Simulation summary

compound	space group	system	functional	volume [Å³/atom]
ordered GaTe₀.₅Se₀.₅	R3m	(0001) plane strained biaxially by -0.75%	PBE+D3(BJ)	26.9